Crystal	Space group	Functional	max. k_t² [%]	d33,max [pC/N]	Highest longitudinal piezoelectric stress constant [C/m2]	Maximum effective transverse piezoelectric coefficient e31,f [C/m2]	Largest g33 over all crystal orientations [mV m/N]	Maximum energy harvesting figure of merit e31,f²/ε [GPa]
KDyTi2O6	Pmc21	r²SCAN	25.1	34.7	4.96	3.42	64.7	21.0
Li3H2F	Cmc21	r²SCAN	41.6	101.2	1.19	1.52	468.2	21.6
NaTaO3	R3c	r²SCAN	10.7	25.0	5.01	3.52	26.7	14.6
Na2W4O13	C2	r²SCAN	48.0	35.6	6.08	2.38	85.2	15.4